NiSbP [Cc, no. 9] by r²SCAN -> energy of formation -0.16 eV per atom
In2Zn3O4 [R-3m, no. 166] by r²SCAN -> volume 14.3 Å³ per atom
Ag2RuCO2F6 [P-1], (1-11) surface by r²SCAN -> surface energy 0.13 J/m²
lanthanum ferrite [Cmcm, no. 63] by r²SCAN -> calculated band gap 1.17 eV
Ta2CO7 [P-1, no. 2] by r2SCAN+rVV10 -> density 6.61 g/cm³, energy above competing phases 33 meV/atom, cohesive energy 7.01 eV/atom
MnTlO3 [Pnma, no. 62] by HSE -> calculated band gap 0.00 eV
Bi4In3ZnLi [R3m, no. 160] by r2SCAN+rVV10 -> energy of formation -0.10 eV per atom
magnesium orthosilicate [Cmc21, no. 36], (131) surface plane by r²SCAN -> surface energy 0.93 J/m²
B44C3 [P1, no. 1] by r²SCAN -> net moment 0.00 μB per atom
Ga2ScNiS5 [P3m1, no. 156], double counting: following, bands: pbesol, kelvin: 600 by PBEsol+DMFT at 600 K -> magnetic ions' share of the states at the poorer edge of the gap by DMFT, taken as 0 if there is no gap or a wide band sets it 0.00 %
CrRu3Si2 [P-3m1], (0001) surface by r²SCAN -> surface energy 2.46 J/m²
Mg2Ga2S5 [P-3m1] by the RPA on the volume (on r2SCAN's orbitals) -> volume by the RPA 19.93 Å³ per atom
SnCd5Ag2O8 [I4/mmm, no. 139] by r²SCAN -> volume 13.1 Å³ per atom
Mn7Co11C2 [P42/m] by r²SCAN -> net moment 2.00 μB per atom
NbNiAg3O5 [P-1, no. 2] by r2SCAN+U -> energy of formation -1.40 eV per atom
ZrZnBi2O6 [P21, no. 4] by r2SCAN+rVV10 -> net moment 0.00 μB per atom